Calculations on Sc3Sb2Te [P63/mmc] (+2% uniaxial strain along [1-100], other dimensions held) with r²SCAN yield a mean distance to the nearest neighbour of 2.930 Å, a shortest distance from Te to its first shell of neighbours of 3.044 Å and a longest distance from Te to its first shell of neighbours of 3.066 Å.